First-principles data

Within GGA-PBEsol, ordered YTe0.5Se0.5 [#160] is found to have a volume of 25.5 Å³/atom.
CaY2F8 [C2/m] was studied in HSE06 hybrid DFT, where its formation energy equals -4.22 eV/atom.